DFT results

VRhSb (space group No. 216), neutral vacancy on the vanadium sublattice, 24-atom simulation cell, with respect to the elemental phases by AM05 (remark: doubtful: it includes the strain energy of another functional's geometry) => formation enthalpy -0.2 eV
Ga$_6$TeSe$_2$S$_3$ (space group No. 156), substitutional Cd impurity at the Ga site (site 3 of 6), 1 out of 18 by r²SCAN+D3(BJ) => substitutional energy 0.9 eV
ZrNb$_2$Mo$_2$ (space group No. 63), (001) face, 7.0 Å thin film by GGA-PBEsol => surface energy σ 2.4 J m⁻²
ZnO (space group Pbca) by revM06 => calculated max. energy gap near E$_F$ 4.443 eV, calculated energy gap between occupied and unoccupied states 4.443 eV [experimental value: ZnO (P63mc): band gap = 3.2 eV (bulk)]
Sr$_3$Ti$_2$O$_6$ (space group No. 139) by BLYP => formation enthalpy -3.1 eV per atom
V$_8$N (space group No. 136), (100) face, 17.2 Å thin film by r²SCAN+rVV10 => E$_{vac}$ − E$_F$ 4.9 eV
CdHg2Se2Te (space group Cmc21), (110) surface, 13.2 Å film by GGA-PBEsol => calculated E$_g$ 0.6 eV
NbIr$_7$ (space group No. 225), neutral C interstitial defect, Ir-rich case, periodic cell with 32 atoms by OFR2 (remark: doubtful: it includes the strain energy of another functional's geometry) => formation enthalpy 2.0 eV